DFT results

At the r²SCAN level, an O vacancy with added F near the interface of SiO2 on the polar faces of 4H-SiC (in a-SiO2 0.9 Å from interface 1, the Si-face 4H-SiC(0001)/a-SiO2 interface) (remark: one site in one model; the passivant doesn't stay bonded at the defect; not checked against measurements) shows an E_b vs. free F atom (E_F = E_c of 4H-SiC, > 0 if bound) of 4.44 eV.